Calculated properties

NaMnCl$_{4}$ in C2/c by HSE06 -> theoretical band gap 2.62 eV